Compound & Symmetry & Functional & Result \\
\hline
In$_{4}$Zn$_{3}$MgLa$_{2}$ & P$\bar{4}$m2 & r2SCAN & elastic tensor component C$_{11}$ 105 GPa; elastic tensor component C$_{12}$ 34.8 GPa; elastic tensor component C$_{13}$ 47.7 GPa; elastic tensor component C$_{33}$ 97.4 GPa; elastic tensor component C$_{44}$ 44.8 GPa; elastic tensor component C$_{66}$ 41.5 GPa \\
NiSc$_{2}$P & Amm2 & r2SCAN & elastic tensor component C$_{44}$ 66.7 GPa; elastic tensor component C$_{55}$ 87.0 GPa; elastic tensor component C$_{66}$ 89.8 GPa \\
La2SnSe4 & C2/m & r2SCAN+rVV10 & elastic tensor component C$_{46}$ 2.3 GPa \\
TaBa$_{2}$O$_{3}$N & Cmcm & r2SCAN & elastic tensor component C$_{44}$ 80.2 GPa; elastic tensor component C$_{55}$ 40.3 GPa; elastic tensor component C$_{66}$ 40.2 GPa \\
Pd$_{6}$ZrMg & P4/mmm & r2SCAN & elastic tensor component C$_{11}$ 259 GPa; elastic tensor component C$_{12}$ 80.3 GPa; elastic tensor component C$_{13}$ 142 GPa; elastic tensor component C$_{33}$ 205 GPa; elastic tensor component C$_{44}$ 91.9 GPa; elastic tensor component C$_{66}$ 29.9 GPa \\
V$_{9}$Sc$_{7}$O$_{24}$ & P1 & r2SCAN+U & elastic tensor component C$_{24}$ 0.3 GPa; elastic tensor component C$_{25}$ -1.1 GPa; elastic tensor component C$_{26}$ -5.2 GPa; elastic tensor component C$_{34}$ -1.0 GPa; elastic tensor component C$_{35}$ 4.8 GPa; elastic tensor component C$_{36}$ 8.0 GPa \\
InTlI$_{2}$ & Amm2 & r2SCAN+rVV10 & elastic tensor component C$_{11}$ 25.4 GPa; elastic tensor component C$_{12}$ 19.6 GPa; elastic tensor component C$_{13}$ 10.0 GPa; elastic tensor component C$_{22}$ 29.1 GPa; elastic tensor component C$_{23}$ 10.9 GPa; elastic tensor component C$_{33}$ 35.4 GPa \\
ZnNa$_{6}$S$_{4}$ & P6$_{3}$mc & r2SCAN & elastic tensor component C$_{11}$ 59.3 GPa; elastic tensor component C$_{12}$ 29.5 GPa; elastic tensor component C$_{13}$ 20.2 GPa; elastic tensor component C$_{33}$ 53.1 GPa; elastic tensor component C$_{44}$ 16.2 GPa \\
Pt$_{2}$PdNiO$_{6}$ & Cmmm & r2SCAN+U & elastic tensor component C$_{11}$ 359 GPa; elastic tensor component C$_{12}$ 154 GPa; elastic tensor component C$_{13}$ 123 GPa; elastic tensor component C$_{22}$ 368 GPa; elastic tensor component C$_{23}$ 155 GPa; elastic tensor component C$_{33}$ 373 GPa \\
C$_{7}$H$_{8}$O$_{2}$S & P$\bar{1}$ & r2SCAN+rVV10 & elastic tensor component C$_{44}$ 12.2 GPa; elastic tensor component C$_{55}$ 12.6 GPa; elastic tensor component C$_{66}$ 8.0 GPa; elastic tensor component C$_{14}$ 3.3 GPa; elastic tensor component C$_{15}$ -4.3 GPa; elastic tensor component C$_{16}$ -1.2 GPa \\
aluminum thiophosphate (AlPS$_{4}$) & P2$_{1}$/c & r2SCAN+rVV10 & elastic tensor component C$_{11}$ 20.2 GPa; elastic tensor component C$_{12}$ 14.4 GPa; elastic tensor component C$_{13}$ 17.5 GPa; elastic tensor component C$_{22}$ 22.8 GPa; elastic tensor component C$_{23}$ 13.4 GPa; elastic tensor component C$_{33}$ 25.3 GPa \\
Fe6OF11 & P1 & r2SCAN+U & elastic tensor component C$_{24}$ -13.1 GPa; elastic tensor component C$_{25}$ -3.5 GPa; elastic tensor component C$_{26}$ 1.0 GPa; elastic tensor component C$_{34}$ -10.5 GPa; elastic tensor component C$_{35}$ 2.1 GPa; elastic tensor component C$_{36}$ -1.0 GPa \\